non-crystalline Hf0.62Ta0.38Ox; r2SCAN+rVV10 (remark: a learned potential made the glass; this method failed its lab check; its conductivities tend to be low); κ_AF(300 K): 0.805 W/m·K; thermal diffusivity at 300 K: 0.327 mm²/s